DFT results

Task: estimate the r²SCAN result for Hf2FeCoSb2 (P-4m2).
Answer: total magnetic moment per atom 0.00 μ_B/atom

Q: What does r²SCAN give for cubic HfTi3N (#221)?
A: The total magnetic moment per atom is 0.00 μ_B/atom.

Q: What does r²SCAN give for CoNi2Be3 (P4/mmm)?
A: The total magnetic moment per atom is 0.00 μ_B/atom.

Q: What does r²SCANh give for tetragonal Na2FeAlO4 (#76)?
A: The total magnetic moment per atom is 0.00 μ_B/atom.